Calculated properties

monoclinic Tl3Sc2SbS6 (C2/m, monoclinic)
functional: DFT (r2SCAN)
shear modulus μ: 29.7 GPa
elastic modulus (E): 75.1 GPa
Poisson's ratio ν: 0.26
crystal density: 5.82 g/cc
incompressibility K: 53.1 GPa
A^U: 0.70

cubic YRuGa3 (Pm-3m, cubic)
functional: DFT (r2SCAN)
shear modulus μ: 65.8 GPa
elastic modulus (E): 167 GPa
Poisson's ratio ν: 0.27
crystal density: 7.63 g/cc
incompressibility K: 121 GPa
A^U: 0.39

tetragonal NdRhIn5 (P4/mmm, tetragonal)
functional: DFT (r2SCAN)
shear modulus μ: 42.0 GPa
elastic modulus (E): 107 GPa
Poisson's ratio ν: 0.27
crystal density: 8.30 g/cc
incompressibility K: 76.7 GPa
A^U: 0.06

tetragonal Tc3P (I-42m, tetragonal)
functional: DFT (r2SCAN)
shear modulus μ: 99.1 GPa
elastic modulus (E): 265 GPa
Poisson's ratio ν: 0.34
crystal density: 9.95 g/cc
incompressibility K: 272 GPa
A^U: 0.23